Q: What does r²SCAN give for SrCa2Ag6 (P6/mmm)?
A: The bulk modulus B0 is 46 GPa.

Q: What does r²SCAN give for CuIrS2 (P21/m, No. 11)?
A: The bulk modulus B0 is 107 GPa.

Q: What does r²SCAN give for Ca2CuGa2 (C2/m, No. 12)?
A: The bulk modulus B0 is 52 GPa.

Q: What does r²SCAN give for Ni3PdSi4 (Pmm2, No. 25)?
A: The bulk modulus B0 is 179 GPa.